## S-substituted monoclinic HfO2(-111) (3.1 O/nm² replaced, initially bare surface), reaction O(surface) + H2S(g) → S(surface) + H2O(g), 1.31 nm² cell
RPA@PBEsol//r2SCAN+rVV10 results
remark: not checked against measurements
integral reaction energy at this coverage, averaged from zero coverage: -0.12 eV

## N-doped antipolar Pbca Hf0.5Zr0.5O2 (9.38% of anion sites) with charge-compensating vacancies on 4.69% of the O sites, stress-free, one quasi-random Hf16Zr16O55N6 cell
HSE06 on r2SCAN+rVV10 geometries results
remark: not checked against measurements; a more distorted form of the stress-free polar phase is lower
energy referenced to the polar Pca21 structure: -17.9 meV per formula unit

## the gas-phase dissociation TiF4(PH3)⁻ (in loosely held pieces) → TiF4⁻ + PH3
ωB97M-V//ωB97X-D3(BJ) results
remark: not checked against measurements
E_diss at 0 K: 0.16 eV

## model SiOCH: methylated a-SiO2, 2.8 Si-CH3 nm⁻², 1.4 OH nm⁻², (benzene)(1,3-cyclohexadiene)ruthenium adsorbed on a full inhibitor layer of (dimethylamino)trimethylsilane (bound by SiMe3(NMe2) + H* → SiC3H9* + C2H7N; 0.7 per nm²), 1.45 nm² cell, gas at 10 Pa
transition-state theory on rev-vdW-DF2//r2SCAN+rVV10 results
remark: not checked against measurements; one patch of a glass that a learned potential made; the slab may have a lower form; with estimated vibrations
log10 θeq of the intact molecule at 250 °C, neglecting reactions: -9.3

## amorphous Ga-Zn-O with Ga:Zn = 5:1, O atom (bonded to 3 Ga and 1 Zn at 1.85 to 2.10 Å), defect-free, quenched sample 2
HSE06 on r2SCAN geometries results
remark: such values missed their lab check; a learned potential made the glass
C_Q (e²qQ/h) of ¹⁷O: 3.74 MHz

## the aqueous cleavage of the Si-N bond of Si(OSiH3)(NH2)2-NHSiH3 (a cluster model of silicon oxynitride) by acid hydrolysis with H3O⁺, 3 further explicit waters, etchant at 1 mol/L, associative path
PBE0-D3(BJ)/SMD//B3LYP-D4 results
remark: this method missed its lab check
ΔGRC relative to isolated reactants (T = 25 °C): -13.9 kJ/mol
G_rel of the 1st TS (forming Si–O bond, 25 °C, zero at separated reactants): 9.2 kJ/mol
G_rel of the 1st intermediate (adduct, T = 25 °C, referenced to separated reactants): -15.3 kJ/mol
G_rel of intermediate 2 (adduct, 25 °C, reference: reactants at infinite separation): -9.4 kJ/mol
G_rel of the 3rd intermediate (adduct, T = 25 °C, zero at isolated reactants): -60.1 kJ/mol
ΔG(TS4) vs. separated reactants (Si-O formation, 25 °C): -19.2 kJ/mol

## gas-phase dissociation NC4H8⁻ → C4H7N (SMILES C1=NCCC1) + H⁻, parent molecule: the neutral radical of the pyrrolidino ligand
ωB97M-V//ωB97X-D3(BJ) results
remark: not checked against measurements
E_diss at 0 K: 1.01 eV

## the first intermediate in the aqueous cleavage of the Si-N bond of Si(SiH3)(NH2)2-NHSiH3 (a cluster model of silicon-rich nitride) by HF with H3O⁺, 3 further explicit waters, etchant at 1 mol/L, its parts already together, associative path; at this point: adduct
B3LYP-D4/C-PCM results
Si-N bond distance (bond to the leaving group): 1.716 Å
new Si–F bond length: 1.727 Å
angle θ between the newly formed bond and the bond to the leaving group (LG): 92 deg

## bare Ru(0001) substrate, ordered monolayer of the carboxylic acid C11H5F17O2 (R-COOH → RCOO* + ½ H2, R = 1H,1H,2H,2H-perfluorodecyl), 3.17 molecules per nm², 2 per cell
rev-vdW-DF2 results
number of gauche defects in the tails: 1 per cell
average number of bonds formed with the substrate: 2 per molecule
mean O_ads–Ru_surf bond length: 2.09 Å

## rhodium adatom on iridium (111)
transition-state theory on PBEsol with r2SCAN+rVV10's prefactor results
remark: the same calculation in r2SCAN+rVV10 missed its lab check on barriers
adatom hop rate per path along the easy diffusion direction at 25 °C: 2e+08 s⁻¹
adatom hop rate per path along the easy diffusion direction at 100 °C: 1.3e+09 s⁻¹
adatom hop rate per path along the easy diffusion direction at 250 °C: 1.2e+10 s⁻¹
adatom hop rate per path along the easy diffusion direction at 400 °C: 3.8e+10 s⁻¹

## 4H-silicon carbide, O(i)-B(C) complex, in its lowest form at each charge
DFT-r2SCAN results
remark: not checked against measurements
transition level ε(+/-) measured from the VBM: 1.42 eV
pressure coefficient of ε(+1/-1) − EV: 7 meV/GPa
∂(E_CBM − ε(+1/-1))/∂P: -4 meV/GPa

## W_3 on bare Si(100)-p(2×2) with tilted (buckled) dimers, lowest form found, unreacted with the surface
rev-vdW-DF2 results
remark: the same calculation in r2SCAN+rVV10 missed its lab check; an atom lies within the surface; may include a change of the surface itself; a cluster reacted with the surface in this method; the flat form isn't level
energy per atom relative to the bulk metal: 2.08 eV
per-atom atomisation energy of the adsorbed cluster into gas-phase atoms, leaving the clean slab: 6.65 eV

## the reaction Ni(CH3C(O)CHC(CH2)O)* → Ni* + CH3C(O)CHC(CH2)O* on Ni/Si-terminated NiSi(111)
RPBE//rev-vdW-DF2 results
activation energy from the adsorbed reactant: 0.80 eV

## copper (Fm-3m), type A step (close-packed edge, {100}-type riser) between (111) terraces, unreconstructed, one layer high, from the vicinal (557) surface with terraces 12.4 Å wide
DFT-PBEsol results
remark: such dipoles came out smaller than the few measured ones
step dipole moment per repeat unit (positive when it reduces the work function): 0.126 D

## La in place of Hf paired with a vacancy of O at the 180° domain wall on (100) in polar orthorhombic (Pca21) HfO2, with the tetragonal pattern kept and the polar layers in register, charge +1, defect at (0, 0, 0) and (0.25, -0.25, 0.25) of the non-polar parent's cell, 3-fold O site, one defect per 51 Å² of wall, wall moving with oxygen staying in its cation tetrahedron
LDA on r2SCAN+rVV10 geometries results
remark: not checked against measurements; depends on the cell's width
domain-wall propagation barrier in the absence of the defect, at equal wall area: 0.316 eV

## gaseous InCl(OMe)⁻, singlet, anion of: chloro(methoxo)indium
ωB97X-D3(BJ) results
distance between In and Cl: 2.579 Å
distance between In and O: 2.092 Å
θ(Cl–In–O): 97 deg

## dimolybdenum nitride (I4_1/amd), freestanding 0.43 nm (100) film, 2 atomic layers, 300 K, current along [001]
RPBE on rescaled r2SCAN geometries results
remark: not checked against measurements
conductance per unit width in the ballistic limit: 5.27 G₀/nm
ballistic conductance normalised to cross-sectional area: 0.952 ×10¹⁵ S/m²
ballistic conductance per unit area relative to bulk: 1.10
σ/σ_bulk (same constant τ): 0.821

## the gas-phase dissociation In(OiPr) → In + OiPr
ωB97M-V//ωB97X-D3(BJ) results
remark: not checked against measurements
bond dissociation energy at 0 K: 3.44 eV

## the gas-phase dissociation AsH(vinyl) → As(vinyl) + H
CCSD(T)//ωB97X-D3(BJ) results
remark: not checked against measurements
bond dissociation energy at 0 K: 2.89 eV

## bare MgO(100) surface, reaction Mg(tfac)2* + 2 H* (on O) → Mg vacancy holding 2 H + Mg(tfac)2(g) (tfac = trifluoroacetylacetonate) at a top Mg atom (originally bonded to 5 O), 1.41 nm² cell
HSE06-D3(BJ)//r2SCAN+rVV10 results
remark: not checked against measurements; a state may be metastable; crowded by its periodic images
etch product desorption energy: 3.26 eV

## the gas-phase dissociative ionization e⁻ + Ru(CO)(CNMe) → Ru(CO) + CNMe⁺ + 2 e⁻, CNMe: methyl isocyanide
ωB97M-V//ωB97X-D3(BJ) results
remark: not checked against measurements; a ground state's spin is unsure
thermochemical onset at 0 K: 12.94 eV

## cobalt disilicide (Fm-3m), point defect Mg(Co)
optB86b-vdW on r2SCAN geometries results
remark: not checked against measurements
solution energy of Mg relative to bulk Mg and bulk Co: 3.61 eV

## amorphous 1:3:2 indium-gallium-zinc oxide, Ga atom (neighbours O at 1.79, 1.81, 1.88 and 1.98 Å; nearest metal Ga at 2.90 Å; 2.81 Å from the defect) at interstitial H (charge +1; as a hydroxyl; nearest metals Zn at 2.4 Å, Zn at 2.5 Å, In at 2.6 Å, Ga at 2.6 Å and In at 2.7 Å)
LAK ΔSCF on r2SCAN geometries results
remark: not checked against measurements; a learned potential made the glass; without the cell's charged background, about 0.2 eV higher per unit of positive charge
Ga 2p binding energy relative to the average for gallium in the defect-free film: 0.28 eV

## amorphous 1:4:1 indium-gallium-zinc oxide, O atom (neighbours Ga at 1.85 Å (which has 3 O), In at 2.14 Å (5 O), In at 2.19 Å (6 O); 3.09 Å from the defect) at an O vacancy (charge +1; the missing O was bonded to 3 Ga; nearest metals Ga at 1.6 Å, Ga at 1.8 Å, Ga at 2.4 Å, Ga at 3.6 Å and Ga at 3.7 Å)
HSE06 on r2SCAN geometries results
remark: not checked against measurements; a learned potential made the glass; this form is never the stable one in HSE06
¹⁷O a_iso: -43.0 MHz
principal value of A(¹⁷O) with the smallest magnitude: -31.4 MHz
principal value of A(¹⁷O) with the second-largest magnitude: -31.7 MHz
principal ¹⁷O HFCC (largest in magnitude): -65.8 MHz